ordered Zr0.5Ti0.5V5 (No. 12); r2SCAN; average distance from Ti to its 14 nearest neighbors: 2.861 Å; average distance from Zr to its 14 nearest neighbors: 2.885 Å
Al4Au4TiZr3 (No. 12); r2SCAN; average distance from Ti to its 14 nearest neighbors: 2.981 Å; average distance from Zr to its 14 nearest neighbors: 3.041 Å
Al3Ru2Ti (No. 38); r2SCAN; average distance from Ti to its 14 nearest neighbors: 2.832 Å